r2SCAN meta-GGA run on SrTaON2 [C2/m, #12] finished: electron effective mass = 0.63 m_e
r2SCAN meta-GGA run on Ca3Cu8Ag [R3m] finished: interband ε2 (0.5 eV) = 110, interband ε2 (0.75 eV) = 54, interband ε2 (1 eV) = 38, interband ε2 (1.25 eV) = 20, interband ε2 (1.5 eV) = 13, interband ε2 (2 eV) = 9.5